Calculated properties

With PBEsol ΔSCF on r²SCAN+rVV10 geometries, we obtain for a Si atom (in Cl2HSi; bonded to H and 2 Cl, and to 4 W of the surface) of reacted SiHCl3 (split into Cl2HSi (on W) and Cl (on W)) on bare W(110) (coverage 0.88 per nm²) (remark: not checked against measurements; other products may be lower) a Si 2p3/2 binding energy shift vs. gaseous SiHCl3 (reference Si bonded to H and 3 Cl) after adding the work function of the surface without the adsorbate of -3.85 eV.

With LAK on r²SCAN geometries, we obtain for an In atom (bonded to 4 O; to 5 O without the defect; 2.28 Å from the defect) at an O vacancy (charge 0; the missing O was bonded to 2 In and 1 Zn; nearest metals Zn at 1.6 Å, In at 1.9 Å, In at 2.3 Å, Zn at 2.7 Å and Zn at 3.1 Å) in amorphous In-Zn mixed oxide with a molar In-to-Zn ratio of 1:3 (remark: such values missed their lab check, which had only other elements; a learned potential made the glass; it may ionize in a larger cell) a nuclear quadrupole interaction constant C_Q(¹¹⁵In) of 315 MHz.

Calculations on GaMe3 adsorbed on hydroxylated anatase TiO2(001), with 4.7 terminal OH per nm² (coverage 0.78 per nm², intact) with r²SCAN+rVV10 (remark: the real surface's reconstruction is left out) yield a net QTAIM charge of the adsorbate of -0.01 e and a shift in the local vacuum level above the surface upon adsorption of 0.05 eV.

With PBEsol on r²SCAN+rVV10 geometries, we obtain for a polar o-phase (Pca21) ZrO2 (100) film with 6 layers of metal ions and vacuum on both sides (polar axis c, 1×2 cell, bare, doped with 1 Al for Zr and 1 interstitial H per 51 Å² cell, dopants in the outermost cation layer) (remark: not checked against measurements; the doped film is only metastable) an Al solution energy with α-Al2O3 and H2O as reactants and monoclinic ZrO2 as product of -0.953 eV per Al and a change in E_vac(dopant side) − E_vac(far side) due to doping of -0.08 eV.

Calculations on the reaction 5 TaF5(g) + 37/4 SiHCl3(g) + 37/4 H2(g) → Ta5Si3(s) + 25/4 SiF4(g) + 111/4 HCl(g) with CCSD(T) with measured sublimation enthalpies and rev-vdW-DF2's formation energy of the solid yield a Δ_rH(298 K) of 7.88 eV.

With ωB97X-D3(BJ), we obtain for gaseous WCpH2⁺ (triplet, cation of: (cyclopentadienyl)dihydridotungsten) a q_Hirshfeld(W) of 0.65 e, a total Hirshfeld charge of the cyclopentadienyl group of 0.48 e, a lowest Hirshfeld charge of any monatomic H ligand on the W centre of -0.10 e, a maximum Hirshfeld charge q of an individual terminal H on the central W atom of -0.04 e, a Hirshfeld atomic spin population of tungsten of 1.82 and an integrated spin density on the cyclopentadienyl moiety (Hirshfeld partitioning) of 0.16.

With PBEsol ΔSCF on r²SCAN+rVV10 geometries, we obtain for a surface Ru atom (bonded to 6 Al and 4 Ru, and to O and Si of the adsorbate; 0.2 Å above the adsorbate-free surface's top heavy atom) beside reacted Si(OEt)4 (split into C6H15O3Si (on Al and Ru) and C2H5O (on Al and Ru)) on bare RuAl(110) (coverage 1.00 per nm²) (remark: its lab check passed, but had no case like this; its calibration, in a metal, may not carry over; other products may be lower) a Ru 3d5/2 BE (vs. E_F, one-point calibration to experiment) of 278.99 eV.

With LAK on r²SCAN geometries, we obtain for an O atom (bonded to 4 Zn; to 1 In and 3 Zn without the defect; 2.23 Å from the defect) at interstitial H (charge -1; as a hydroxyl; nearest metals Zn at 2.4 Å, Zn at 2.5 Å, Zn at 2.5 Å, Zn at 2.5 Å and Zn at 2.6 Å) in amorphous In-Zn oxide (In:Zn = 1:5) (remark: such values missed their lab check; a learned potential made the glass; it may ionize in a larger cell; metals trap two of the electrons, and in HSE06 such forms are almost never as stable as charge +1) a ¹⁷O QCC (C_Q) of 1.89 MHz.

With transition-state theory on rev-vdW-DF2//r²SCAN+rVV10, we obtain for the reaction [C4H9S]* + HfCl4 → Cl* + [C4H9S]HfCl3 at a full inhibitor layer of butanethiol (bound by BuSH → C4H9S* + ½ H2; 5.4 per nm²) on bare (111) face of platinum (1.67 nm² slab cell, gas phase at 10 Pa) (remark: not checked against measurements; from a constrained structure, not a true saddle; the products lie above the transition state; with estimated vibrations) an activation energy of the reaction from the adsorbed state, from the local Arrhenius slope at 250 °C of 1.95 eV, a log10 of the rate constant from the adsorbed state in s⁻¹ at 250 °C of -6.4 and a log10 of the reactive uptake coefficient at 250 °C of -20.8.

Calculations on H on P's site in zinc-blende GaP (F-43m) (charge +2, H relaxed off the site, no free-carrier scattering, 1e20 defects/cm³) with PBEsol (partly with r²SCAN force constants) + T-matrix and Boltzmann transport (remark: the same calculation in r2SCAN missed its lab check on dopants that give free carriers; the defect's scattering is probably a little low; rough, as an atom is too loosely held to be harmonic) yield a phononic thermal conductivity k_ph at 200 K of 26.8 W/mK, a phononic thermal conductivity k_ph at 400 K of 16.5 W/mK and a phononic thermal conductivity k_ph at 600 K of 12.3 W/mK.

Calculations on the gas-phase dissociation GeCl2(NCMe)⁻ (in loosely held pieces) → GeCl(NCMe)⁻ (as loosely held pieces) + Cl (NCMe: acetonitrile) with ωB97M-V//ωB97X-D3(BJ) (remark: not checked against measurements) yield an E_diss at 0 K of 4.30 eV.

With RPBE, we obtain for the jump of one host Al atom into a neighboring Al vacancy in Al3Y (P63/mmc) (2.78 Å jump with fractional vector 0.14, -0.14, 0.5) (remark: not checked against measurements) an energy barrier E_b of 0.77 eV.